Simulation summary

| crystal | system | functional | remark | energy required for removal at the least strongly held site found, any ligands being taken from the surface [eV] |
|---|---|---|---|---|
| Ge(100)-(2×1), with one H on each dimer atom, after adsorbing 3.1 HCl per nm² | removal of one surface atom as GeCl2(g), 1.28 nm² cell | rev-vdW-DF2//r²SCAN+rVV10 | not checked against measurements; a rebuilt layer, which a real surface needn't reach; an upper bound | 0.76 |